First-principles data

formula & symmetry & case & theory & remark & result \\
\hline
Ti2NbGe6 & C222 & -3% biaxial strain in the (010) plane & DFT-r2SCAN & - & D(E) averaged from about 0.2 eV below to about 0.2 eV above E$_F$ 0.311 states/eV per atom; strain energy 33.95 meV per atom; mean in-plane stress σ$_∥$ (positive = tensile) -12.06 GPa \\
AgNi$_4$Zr & F$\bar{4}$3m & - & AM05 & - & D(E) averaged from about 0.2 eV below to about 0.2 eV above E$_F$ 0.660 states/eV per atom \\
CuAl2-type In$_2$Ag & - & +1.2% (100) biaxial strain & DFT-PBE & - & D(E) averaged from about 0.2 eV below to about 0.2 eV above E$_F$ 0.422 states/eV per atom; mean in-plane stress σ$_∥$ (positive = tensile) 0.893 GPa \\
Ta$_3$CN$_2$ & Amm2 & +1.5% biaxial strain parallel to (010), zero out-of-plane strain & DFT-PBE & doubtful: the average over energy may be far from the value at the Fermi level itself, and can even change the other way & D(E) averaged from about 0.2 eV below to about 0.2 eV above E$_F$ 0.221 states/eV per atom \\
HfTiN & Cmmm & -3% biaxial strain in the (100) plane, other dimensions held & DFT-PBEsol & - & D(E) averaged from about 0.2 eV below to about 0.2 eV above E$_F$ 0.424 states/eV per atom; strain energy 48.39 meV per atom; mean in-plane stress σ$_∥$ (positive = tensile) -19.87 GPa \\
InLi$_3$ & Fm$\bar{3}$m & +3% uniaxial deformation along [110], cell otherwise fixed & DFT-PBE & - & D(E) averaged from about 0.2 eV below to about 0.2 eV above E$_F$ 0.409 states/eV per atom; mean Fermi speed 8.342 10⁵ m/s; strain energy 2.242 meV per atom; uniaxial tensile stress (negative in compression) 1.541 GPa \\
TaSbS$_5$ & Amm2 & - & DFT-r2SCAN & doubtful & D(E) averaged from about 0.2 eV below to about 0.2 eV above E$_F$ 0.182 states/eV per atom \\
Sn$_2$CdSe$_2$Te & Imm2 & - & DFT-PBE & doubtful & D(E) averaged from about 0.2 eV below to about 0.2 eV above E$_F$ 0.080 states/eV per atom \\
SnTh & Pm$\bar{3}$m & - & PBEsol+SOC & - & D(E) averaged from about 0.2 eV below to about 0.2 eV above E$_F$ 1.515 states/eV per atom; mean Fermi speed 3.109 10⁵ m/s \\
MoNbN & P3m1 & - & TPSS & - & D(E) averaged from about 0.2 eV below to about 0.2 eV above E$_F$ 0.657 states/eV per atom; mean Fermi speed 5.429 10⁵ m/s \\
BiTaS2Se2 & P3m1 & - & DFT-r2SCAN & - & D(E) averaged from about 0.2 eV below to about 0.2 eV above E$_F$ 0.680 states/eV per atom \\
Bi2FeAlO6 & P4/mmm & - & PBE+U & - & D(E) averaged from about 0.2 eV below to about 0.2 eV above E$_F$ 0.042 states/eV per atom; spin polarization P close to the Fermi level 45.95 % \\
ReMoSe$_4$ & P$\bar{6}$m2 & - & rev-vdW-DF2 & - & D(E) averaged from about 0.2 eV below to about 0.2 eV above E$_F$ 0.618 states/eV per atom \\
TaSe$_2$ & R$\bar{3}$m & lattice parameters set to TaS$_2$ values & DFT (LDA) & - & D(E) averaged from about 0.2 eV below to about 0.2 eV above E$_F$ 0.479 states/eV per atom; mean Fermi speed 6.130 10⁵ m/s \\
NiPdGe & P3m1 & - & WC & - & D(E) averaged from about 0.2 eV below to about 0.2 eV above E$_F$ 0.529 states/eV per atom \\
W$_3$Ge$_2$Si$_4$ & I4/mmm & +2.25% (001) biaxial strain & DFT (LDA) & - & D(E) averaged from about 0.2 eV below to about 0.2 eV above E$_F$ 0.136 states/eV per atom \\
Ni$_2$Co$_2$GeSi$_3$ & Pm & -1.5% biaxial strain parallel to (001), zero out-of-plane strain & vdW-DF & - & D(E) averaged from about 0.2 eV below to about 0.2 eV above E$_F$ 0.402 states/eV per atom; strain energy 6.459 meV per atom; mean in-plane stress σ$_∥$ (positive = tensile) -5.545 GPa \\
BaFeCoAs2 & I-4m2 & -2% biaxial strain in the (001) plane & DFT-PBE & - & D(E) averaged from about 0.2 eV below to about 0.2 eV above E$_F$ 0.571 states/eV per atom; strain energy 7.537 meV per atom; mean in-plane stress σ$_∥$ (positive = tensile) -3.011 GPa \\
Li3La & P4/mmm & - & DFT-PBE & - & D(E) averaged from about 0.2 eV below to about 0.2 eV above E$_F$ 1.599 states/eV per atom; mean Fermi speed 1.810 10⁵ m/s \\
MoHfN$_2$ & P$\bar{3}$m1 & +2.25% uniaxial deformation along [1$\bar{1}$00], cell otherwise fixed & optB88-vdW & - & D(E) averaged from about 0.2 eV below to about 0.2 eV above E$_F$ 0.357 states/eV per atom \\
ScGeInTe$_4$ & I$\bar{4}$m2 & - & BLYP & - & D(E) averaged from about 0.2 eV below to about 0.2 eV above E$_F$ 0.425 states/eV per atom \\
NiFeB$_2$ & I$\bar{4}$m2 & -4.5% (110) biaxial strain & DFT-PBEsol & - & D(E) averaged from about 0.2 eV below to about 0.2 eV above E$_F$ 0.583 states/eV per atom; spin polarization P close to the Fermi level -60.44 %; largest local magnetic moment (spin contribution) 0.802 Bohr magnetons; strain energy 66.45 meV per atom; mean in-plane stress σ$_∥$ (positive = tensile) -32.43 GPa \\
CrTiCN & R3m & -2% biaxial strain in the (0001) plane & DFT-PBEsol & not the ground state & D(E) averaged from about 0.2 eV below to about 0.2 eV above E$_F$ 0.717 states/eV per atom; mean Fermi speed 2.137 10⁵ m/s; spin polarization P close to the Fermi level 42.25 %; largest local magnetic moment (spin contribution) 0.867 Bohr magnetons; strain energy 8.967 meV per atom; mean in-plane stress σ$_∥$ (positive = tensile) -8.871 GPa \\
Bi$_2$FeSe$_4$ & - & sheet, +1.5% in-plane biaxial strain & WC & - & D(E) averaged from about 0.2 eV below to about 0.2 eV above E$_F$ 0.540 states/eV per atom; spin polarization P close to the Fermi level -92.83 %; largest local magnetic moment (spin contribution) 3.273 Bohr magnetons \\